Computed values

hydroxylated α-Al2O3(0001), with 15.3 bridging OH per nm², C atom (in a molecule with no bond to the surface; bonded to N and 3 C; one of 2 alike) of intact adsorbed Mo(NtBu)2(NMe2)2, coverage 0.73 per nm² | PBEsol ΔSCF on r2SCAN+rVV10 geometries (remark: not checked against measurements) | core-level C 1s binding-energy shift (relative to C bonded to N and 3 C in gaseous Mo(NtBu)2(NMe2)2): -0.67 eV
fluorinated wurtzite ZnO(10-10), with 11.9 F per nm², ligand transfer F* + MoO2Cl2 → Cl* + MoO2FCl, which hands Cl to a top Zn atom (originally bonded to 4 F and 1 O), 1.34 nm² cell | ωB97M-V//r2SCAN+rVV10 (remark: not checked against measurements; includes a rearrangement after desorption; other bonds change too; the surface is metastable, as it has a lower form) | desorption energy of the gaseous product: 0.03 eV